Calculated properties

CH<sub>2</sub>OH on Mo(321) with 3.0 preadsorbed (CH<sub>3</sub>)<sub>3</sub>CN per nm², lateral cell area: 1.67 nm² by rev-vdW-DF2 (remark: the layer has a lower arrangement that the search missed; the search may have missed a lower arrangement of the layer) -> net Bader charge on the adsorbate -0.49 e, work function change on adsorption -0.07 eV, highest harmonic wavenumber of the adsorbate 3050 cm-1
monoclinic HfO2 [P21/c], C on O's site next to La on Hf's site, on the O site with 3 Hf neighbours at a mean 2.08 Å, net spin 1 μB at charge +2 and 2 μB at charge +1, in a metastable form at charge +2 by HSE06 (remark: it has rearranged away from the named sites; one charge is never the lowest (negative U)) -> mass-weighted displacement ΔQ between the charge states (+2/+1) 3.15 amu^½ Å, largest displacement of an atom between the charge states (+2/+1) 0.20 Å
HfI<sub>4</sub> on Si-terminated HfSi(210) (b < c < a setting) by r²SCAN+rVV10//rev-vdW-DF2 (remark: the same calculation in rev-vdW-DF2 missed its lab check) -> adsorption energy (negative if bound) -3.56 eV, formation energy (against Hf(s), HI(g) and H2(g)) -8.87 eV
ruthenium [P6<sub>3</sub>/mmc, no. 194], ordered substitutional alloy with Mg occupying 1/16 of the Ru sites, neutral Ru<sub>15</sub>Mg supercell, space group P-6m2, uniaxial tension along [0001], all other stress components relaxed by r2SCAN (remark: run without spin, though a magnetic state lies lower at the highest stress) -> volume change (at 1% tensile strain) 0.5 %, volume change (at 2.5% tensile strain) 1.3 %, volume change (at 5% tensile strain) 2.8 %, volume change (at 7.5% tensile strain) 4.3 %, volume change (at 10% tensile strain) 5.8 %, volume change (at 12.5% tensile strain) 7.2 %
α-cristobalite SiO2(101) with 4.9 single silanols per nm², band of the N-N stretch of NH bonded to Hf and N (mixed with the symmetric N-C stretch of CH3 bonded to N; rock of CH3 bonded to N; one mode per cell) at the reacting site after the step O-HfCl3* + Me2NNH2 → O-HfCl2(NHNMe2)* + HCl (earlier: HfCl4 binds at O-H and loses Cl as HCl), 1.6 nm² cell by r²SCAN+rVV10 (remark: such values missed their lab check in r2SCAN+rVV10; the product may have lower forms) -> harmonic wavenumber 1024 cm-1
Ni(PF<sub>3</sub>)<sub>4</sub> adsorbate on NiSi<sub>2</sub>(111), Si-terminated by detailed balance with unit sticking on optB88-vdW//rev-vdW-DF2 (remark: the same calculation in rev-vdW-DF2 missed its lab check on binding energies) -> log10 of the desorption rate constant in s⁻¹ (200 °C) 10.4, log10 of the desorption rate constant in s⁻¹ (300 °C) 11.5, log10 of the desorption rate constant in s⁻¹ (400 °C) 12.2
hydroxylated hexagonal La2O3(0001), with 10.0 OH per nm², surface O atom (bonded to 3 La, and to Al of the adsorbate; 0.3 Å below the adsorbate-free surface's top heavy atom) beside the adsorbed product of the step O-AlMeCl* + H2O → O-AlCl(OH)* + CH4 (earlier: AlMe2Cl monomer binds at O-H and loses Me as CH4), coverage 0.83 per nm² by r²SCAN ΔSCF on r²SCAN+rVV10 geometries (remark: its lab check passed, but had no case like this; one of several forms of this termination; the surface is metastable, as it has a lower form; the substrate's O line converged slowly; the product may have lower forms) -> initial-state part of the O 1s shift (relative to the substrate's own line) -0.01 eV
amorphous Ga-Zn mixed oxide with a molar Ga-to-Zn ratio of 1:1, Ga atom (bonded to 4 O; 3.80 Å from the defect) at an O vacancy holding two H (charge +2; as one H on metal and a hydroxyl; the missing O was bonded to 2 Ga and 1 Zn; nearest metals Ga at 1.8 Å, Zn at 2.2 Å, Ga at 2.9 Å, Zn at 3.1 Å and Ga at 3.2 Å) by LAK on r²SCAN geometries (remark: such values missed their lab check; a learned potential made the glass) -> quadrupole coupling C_Q of ⁷¹Ga -15.1 MHz
an extra Ti atom in amorphous Ni60Nb40, relaxed from the largest voids, mean over sites by r2SCAN (remark: not checked against measurements; a learned potential made the glass) -> solution energy (against bulk Ti) 0.04 eV, solution energy at the easiest hop's saddle (against bulk Ti) 1.36 eV
clean (111) surface of aluminum, band of the antisymmetric Al-O stretch of O bonded to three Al (the lower in wavenumber of 2 such; one mode per cell) at the reacting site after the step MoO2Cl2 → MoOCl2* + O*, A<sub>cell</sub> = 1.1 nm² by PBEsol (remark: not checked against measurements; the product may have lower forms) -> infrared intensity (per cell, field normal to the surface) 0.0 km/mol
bare α-Al2O3(0001), O atom (in Cl2OW; bonded to W) of reacted WOCl4 (split into Cl2OW (on Al and O) and 2 × Cl (on Al)), coverage 0.73 per nm² by r²SCAN on r²SCAN+rVV10 geometries (remark: other products may be lower; less sure, as electrons probably drifted into a level that the hole pulls down) -> Bader charge of O (with the core hole, counting its charge) -0.50 e, adsorbate's gain of Bader electrons with the core hole (which overstates the charge transfer) 0.34
transition state of the gas-phase protolysis InCp + CH3CH2OH → In(CH3CH2O) + CpH, on the singlet surface by ωB97X-D3(BJ) -> magnitude of the imaginary frequency 1029 cm-1, total Hirshfeld charge on the first reactant's atoms 0.12 e
pristine (0001) facet of β-phase Si<sub>3</sub>N<sub>4</sub>, Mg atom (in C5H5Mg; bonded to 2 C, and to 3 N and Si of the surface) of reacted MgCp2 (split into C5H5Mg (on N and Si) and C5H5 (on Si)), surface concentration Γ = 0.67 nm⁻² by PBEsol ΔSCF on r²SCAN+rVV10 geometries (remark: its lab check passed, but had no case like this; the surface is metastable, as it has a lower form; its calibration, in a metal, may not carry over; other products may be lower) -> core-level Mg 2p3/2 binding energy (from the vacuum level of the adsorbate-free surface, calibrated to one measured line) 55.95 eV
shorted metal-ferroelectric-metal structure of Pca2_1 Hf<sub>0.5</sub>Zr<sub>0.5</sub>O<sub>2</sub>(001) with B-terminated TiB<sub>2</sub>(0001) as top and bottom electrodes, t<sub>FE</sub> = 8 cation layers, ordered alloy, TiB<sub>2</sub> (AlB<sub>2</sub> type) strained to match the FE, single domain, abrupt electrode/FE interfaces, P = 0 for cubic fluorite by TASK on r²SCAN+rVV10 geometries (remark: the same calculation in HSE06 missed its lab check) -> hole barrier (interface that the polarization points toward) 1.93 eV
hydroxylated anatase TiO<sub>2</sub>(001) surface (4.7 terminal OH/nm²), C atom (in C4H9O; bonded to O and 3 C) of the adsorbed product of the step OH* + tBuOH → OtBu* + H2O, surface concentration Γ = 0.78 nm⁻² by HSE06 ΔSCF on r²SCAN+rVV10 geometries (remark: not checked against measurements; the real surface's full reconstruction is left out; the product may have lower forms) -> core-level C 1s binding-energy shift (relative to C bonded to O and 3 C in gaseous tBuOH) -0.37 eV
antimony interstitial in amorphous La<sub>2</sub>O<sub>3</sub>, defect charge +3, energetically preferred site of each cell, arithmetic mean over cells by r2SCAN (remark: this method missed its lab check; a learned potential made the glass) -> distance from Sb to its nearest atom 1.97 Å